DFT results

PET-OMat-S+D3(BJ) (machine-learned potential) run on Ca2CdPSb (space group Cmc21), uniaxial [100] strain of -0.5% finished: strain energy = 0.155 meV atom⁻¹, stress along the uniaxial loading direction (positive for tension) = -0.369 GPa